DFT results

Task: estimate the r2SCAN result for Mo substituting for Hf (site 2 of 3) in Hf3Ti3C2N4 (P3m1) (1 in 12).
Answer: average DOS within approximately ±0.4 eV of the Fermi level 0.293 states/eV per atom